Calculations on the (001) facet of SrIrIn₂Ga₂ (#51) (14.5 Å film) with GGA-PBEsol yield a vacuum work function of 3.14 eV. With HSE06 hybrid DFT, we obtain for a slab cut parallel to the (10-10) plane of TiNbNi₂Zn₂ (about 15 Å thick, with Pd for the outermost Ni) a vacuum work function of 4.65 eV. Calculations on the (100) facet of W₄Mo (#87) (3.5 Å film) with r2SCAN+rVV10 yield a vacuum work function of 4.43 eV. With r2SCAN meta-GGA, we obtain for the (110) facet of Sr₄Cu₂Al₃ (#12) (15.5 Å film) a vacuum work function of 2.59 eV. With r2SCAN+SOC, we obtain for the (11-20) facet of Sc₄InBiN₂ (#187) (8.2 Å film) a vacuum work function of 3.40 eV. With HSE06 hybrid DFT, we obtain for the (100) facet of BaCa₃Pd (#107) (8.6 Å film) a vacuum work function of 2.63 eV. Calculations on the (11-20) facet of CuGePSe (#160) (5.8 Å film) with GGA-PBEsol yield a vacuum work function of 5.28 eV. With GGA-PBEsol, we obtain for the (010) facet of Sr₃In₄Al₂ (#12) (7.3 Å film) a vacuum work function of 3.61 eV.